Calculated properties

## S on a Ni site at the Σ7 (321)[-111] symmetric tilt grain boundary of CsCl-structured NiAl, one solute atom per 0.92 nm²
RPBE results
remark: not checked against measurements
segregation energy from a substitutional site in bulk NiAl (negative if bound) (most stable site): -1.36 eV

## P_Ni substitutional defect at the NiAl(110)/Ru(0001) coincidence-lattice interface, substituting on the most open Ni site, one solute atom per 0.93 nm², matched at 8:15 surface cells, rotated by 30°, Ru strained by -0.2% and -2.2%
DFT (r2SCAN) results
remark: not checked against measurements; an idealized interface, with no sites tried inside the Ru
segregation energy from a substitutional site in bulk NiAl (negative if bound): -2.12 eV

## Cl substituting for Al at the coincidence interface of NiAl(110) with Si-terminated 3C-SiC(111), substituting on the most open Al site, one solute atom per 1.16 nm², matched at 10:14 surface cells, rotated by 10.9°, SiC strained by 1.4% and -0.6%
DFT (r2SCAN) results
remark: not checked against measurements; an idealized interface, with no sites tried inside the SiC
segregation energy from a substitutional site in bulk NiAl (negative if bound): -2.84 eV